Calculations on In incorporated on the Pb sublattice (InPb) in PbCdSSe (R3m) (1 in 7) with DFT (PBEsol) (remark: doubtful) yield a substitution energy of 0.57 eV.
With DFT (LDA), we obtain for the (11-20) surface of InAlN2 (P3m1) (10.0 Å film) an E_vac − E_VBM of 5.51 eV.
With DFT (LDA), we obtain for ZnCdTe2 (P-4m2) a calculated band gap of 0.84 eV.
Calculations on Sn substituting for In (site 2 of 3) in In3GaO6 (R3) (1 in 12) with DFT (PBEsol) yield a substitution energy of 0.38 eV.